InSe3 (space group P1); r²SCAN+D3(BJ); mean electron mass: 0.30 m_e
corundum-type V2O3 (space group R-3c), -3.6% biaxial strain in the (10-10) plane, other dimensions held; GGA-PBEsol; computed band gap: 0.00 eV; vs expt.: unstrained V2O3 (phase not stated): band gap = 0.6 eV (approximate, insulating phase below about 150 K)
rhombohedral BaYbB2O6 (space group R-3, #148); r²SCAN; energy of formation: -2.78 eV/atom
zinc-blende GaAs (space group F-43m), +6.75% shear strain between [001] and [110]; GGA-PBEsol; lowest optical phonon at the zone centre (negative if imaginary): 252.0 cm⁻¹
monoclinic Fe9Ge (space group C2/m, #12); PET-OMat-S (machine-learned potential); shear modulus (Hill average): 73.90 GPa; Young's modulus (Hill average): 188.3 GPa; Poisson's ratio (Hill average): 0.274; longitudinal speed of sound in a polycrystal: 5.375 km/s; transverse speed of sound in a polycrystal: 2.999 km/s; elastic Debye temperature: 438.8 K
cubic Pd7Ir (space group Fm-3m, #225); MACE-MPA-0 (machine-learned potential); volume: 15.2 Å³/atom
tetragonal In2SnF4 (space group I4/mmm, #139); MS0 (remark: doubtful: it includes the strain energy of another functional's geometry); energy of formation: -1.81 eV/atom
monoclinic Nb2WTiC4 (space group Cm, #8); GGA-PBEsol; energy of formation: -0.20 eV/atom
orthorhombic AsInO3 (space group Pna2_1, #33); r²SCAN; energy of formation: -1.48 eV/atom
rhombohedral HgInSbSe (space group R3m, #160); r²SCAN (remark: without LO-TO splitting); top optical phonon: 190 cm-1
monoclinic In3GaSb4Se4 (space group Cm, #8); HSE06+D3(BJ); bulk modulus: 26 GPa
MgHgTe2 (space group P-4m2); r²SCAN; volume: 34.6 Å³/atom
MgCdSi2P4 (space group I-4); DFT-LDA (remark: doubtful: it includes the strain energy of another functional's geometry); energy of mixing from CdSiP2 and MgSiP2 in the I-42d structure: -2.386 meV/atom
wurtzite AlN (space group P6_3mc, #186); r²SCAN; lattice constant a: 3.105 Å; lattice constant c: 4.975 Å; density: 3.277 g/cm³; mean distance to the nearest neighbour: 1.887 Å; mean distance from N to its 4 nearest neighbours: 1.890 Å; vs expt.: a = 3.11, c = 4.979 Å (hexagonal), density = 3.25 g/cm³ (hexagonal, 293 K)
monoclinic In2TeSSe (space group Cc, #9); WC (remark: doubtful: it includes the strain energy of another functional's geometry); energy of formation: -0.40 eV/atom
trigonal Cd3Zn3S2Se4 (space group P3m1, #156), +0.8% uniaxial strain along [1-100]; GGA-PBEsol; computed smallest direct gap: 0.698 eV